DFT results

At the r2SCAN+rVV10 level, Na2Zn7Sn2As8 (space group P-4m2) shows a shear modulus of 32 GPa and a Young's modulus of 81 GPa.